DFT results

With PBEsol, we obtain for Al₃Ga₃PAs₂Sb₃ in Cm an energy of formation of -0.21 eV per atom.
With MACE-MPA-0 (machine-learned potential), we obtain for ZrAgPdSn intermetallic in F-43m a volume of 18.9 Å³ per atom.
With PBEsol+DMFT, we obtain for Rb₂NbVO₂I₈ in P-1 a largest lasting moment of a d shell in the paramagnet of 1.327 μB, a largest instantaneous moment of a d shell of 2.002 μB and a mass enhancement of the quasiparticles of 2.357.
With PBEsol, we obtain for the (0001) rhombohedral holmium oxide fluoride surface (18.8 Å film) a net moment of 1.33 μB per atom.
Calculations on a platinum-for-silver substitution (Pt_Ag) in La₂AgCu₃Al₄ intermetallic in P-4m2 (1 in 4) with PBEsol yield a substitution energy of -1.74 eV.
Calculations on a neutral antimony vacancy (V_Sb) in rhodium zinc antimonide (RhZnSb) in F-43m (24-atom cell) with r2SCAN yield a density of states within about 0.4 eV of the Fermi level of 0.505 states/eV per atom.
Calculations on AgAu₃Hg₄Se₂S₂ in P1 with PET-MAD-S 1.6 (machine-learned potential) (remark: doubtful: it relaxed to a cell whose proportions differ from the given one's by over 8%) yield an energy of formation of -0.17 eV per atom.
Calculations on a gallium-for-cobalt substitution (Ga_Co) in natrochalcite-type NaH₃Co₂Mo₂O₁₀ (1 in 4) with r2SCAN+rVV10 yield a net spin moment of the cell of 8 μB and a largest spin moment on one atom of 2.579 μB.
With N12, we obtain for the (010) surface of TiTaMo3 in Fmm2 (6.8 Å film) a work function of 4.44 eV.
With HSE12s, we obtain for Ti₂Pt₂CoCu₃ intermetallic in Pm a density of states within about 0.4 eV of the Fermi level of 0.283 states/eV per atom.
With HSEsol, we obtain for the (110) Pb₄GeTe₅ surface in I4 (21.3 Å film) an electron affinity of 3.39 eV.
With PBEsol+DMFT, we obtain for LaTiMnB2 in F222 a largest lasting moment of a d shell in the paramagnet of 1.134 μB, a largest instantaneous moment of a d shell of 2.244 μB and a mass enhancement of the quasiparticles of 1.810.
With r2SCAN, we obtain for a neutral iridium vacancy (V_Ir) (next to 12 Ir) in Ir₃Ni intermetallic in P-6m2 (36-atom cell) a mean outward shift of the defect site's first shell of neighbours of -0.055 Å and a largest shift of a host atom of 0.066 Å.
Calculations on a neutral native indium interstitial (Inᵢ) in indium aluminum nitride (In₃Al₂N₅) in Imm2 (30-atom cell) with r2SCAN yield a largest shift of a host atom of 1.014 Å.
Calculations on palladium germanide (Pd₂Ge) in P31m with r2SCAN+rVV10 yield a density of states within about 0.4 eV of the Fermi level of 0.220 states/eV per atom.
With r2SCAN, we obtain for a nickel-for-palladium substitution (Ni_Pd) in lanthanum iron palladium oxide (La₂FePdO₆) in R-3 (1 in 4) (remark: not the ground state) a lattice constant a of 5.646 Å, a lattice constant c of 13.36 Å, a mean distance from the doped site to its 6 nearest neighbours of 2.052 Å and a change in volume per atom of -1.162 %.